First-principles data

tetragonal Y<sub>2</sub>Ir<sub>3</sub>PtGe<sub>4</sub> (space group P-4m2, #115) / r²SCAN / ε<sub>2</sub>^inter(0.5 eV): 44 / ε<sub>2</sub>^inter(0.75 eV): 46 / ε<sub>2</sub>^inter(1 eV): 41 / ε<sub>2</sub>^inter(1.25 eV): 33 / ε<sub>2</sub>^inter(1.5 eV): 23 / ε<sub>2</sub>^inter(2 eV): 13
tetragonal Y<sub>2</sub>Ru<sub>3</sub>RhSi<sub>4</sub> (space group P-4m2, #115) / r²SCAN / ε<sub>2</sub>^inter(3 eV): 8.8 / ε<sub>2</sub>^inter(5 eV): 8.4
tetragonal ordered CaZn<sub>2</sub>Ga<sub>1.5</sub>Al<sub>0.5</sub> (space group P-4m2, #115) / r²SCAN / ε<sub>2</sub>^inter(0.5 eV): 30 / ε<sub>2</sub>^inter(0.75 eV): 23 / ε<sub>2</sub>^inter(1 eV): 15 / ε<sub>2</sub>^inter(1.25 eV): 11 / ε<sub>2</sub>^inter(1.5 eV): 12 / ε<sub>2</sub>^inter(2 eV): 22
tetragonal KCo<sub>2</sub>As<sub>2</sub> (space group I4/mmm, #139) / r²SCAN / ε<sub>2</sub>^inter(3 eV): 7.0 / ε<sub>2</sub>^inter(5 eV): 6.8
orthorhombic LaY<sub>2</sub>Ag<sub>4</sub>Sn<sub>4</sub> (space group Immm, #71) / r²SCAN / ε<sub>2</sub>^inter(3 eV): 18 / ε<sub>2</sub>^inter(5 eV): 7.1
orthorhombic Mg<sub>5</sub>In<sub>6</sub>Sn (space group Immm, #71) / r²SCAN / ε<sub>2</sub>^inter(3 eV): 6.1 / ε<sub>2</sub>^inter(5 eV): 1.2
monoclinic ScHfZr<sub>2</sub>As<sub>4</sub> (space group P2/m, #10) / r²SCAN / ε<sub>2</sub>^inter(0.5 eV): 38 / ε<sub>2</sub>^inter(0.75 eV): 14 / ε<sub>2</sub>^inter(1 eV): 9.9 / ε<sub>2</sub>^inter(1.25 eV): 8.5 / ε<sub>2</sub>^inter(1.5 eV): 7.8 / ε<sub>2</sub>^inter(2 eV): 9.0
tetragonal YbGa<sub>6</sub> (space group P4/nbm, #125) / r²SCAN / ε<sub>2</sub>^inter(0.5 eV): 59 / ε<sub>2</sub>^inter(0.75 eV): 36 / ε<sub>2</sub>^inter(1 eV): 24 / ε<sub>2</sub>^inter(1.25 eV): 32 / ε<sub>2</sub>^inter(1.5 eV): 37 / ε<sub>2</sub>^inter(2 eV): 35
Ta4NbIr5 (space group P4/mmm) / r²SCAN / ε<sub>2</sub>^inter(3 eV): 26 / ε<sub>2</sub>^inter(5 eV): 14
MgNi10P3 (space group Fm-3m) / r²SCAN / ε<sub>2</sub>^inter(0.5 eV): 48 / ε<sub>2</sub>^inter(0.75 eV): 50 / ε<sub>2</sub>^inter(1 eV): 45 / ε<sub>2</sub>^inter(1.25 eV): 39 / ε<sub>2</sub>^inter(1.5 eV): 29 / ε<sub>2</sub>^inter(2 eV): 16
cubic ScHfIrZn (space group F-43m, #216) / r²SCAN / ε<sub>2</sub>^inter(0.5 eV): 50 / ε<sub>2</sub>^inter(0.75 eV): 41 / ε<sub>2</sub>^inter(1 eV): 30 / ε<sub>2</sub>^inter(1.25 eV): 27 / ε<sub>2</sub>^inter(1.5 eV): 26 / ε<sub>2</sub>^inter(2 eV): 11
tetragonal Ti<sub>4</sub>CrIn<sub>3</sub> (space group P4/mmm, #123) / r²SCAN / ε<sub>2</sub>^inter(3 eV): 17 / ε<sub>2</sub>^inter(5 eV): 12
cubic ZrCoNiAl (space group F-43m, #216) / r²SCAN / ε<sub>2</sub>^inter(0.5 eV): 11 / ε<sub>2</sub>^inter(0.75 eV): 16 / ε<sub>2</sub>^inter(1 eV): 15 / ε<sub>2</sub>^inter(1.25 eV): 14 / ε<sub>2</sub>^inter(1.5 eV): 15 / ε<sub>2</sub>^inter(2 eV): 32
monoclinic Sn<sub>6</sub>PSe<sub>3</sub>S<sub>2</sub> (space group C2/m, #12) / r2SCAN+rVV10 / ε<sub>2</sub>^inter(3 eV): 18 / ε<sub>2</sub>^inter(5 eV): 5.2
Sr2Ni4GaGe3 (space group P-4m2) / r²SCAN / ε<sub>2</sub>^inter(3 eV): 7.0 / ε<sub>2</sub>^inter(5 eV): 6.3
cubic BaSrZrNbO<sub>6</sub> (space group F-43m, #216) / r²SCAN / ε<sub>2</sub>^inter(3 eV): 0.29 / ε<sub>2</sub>^inter(5 eV): 2.9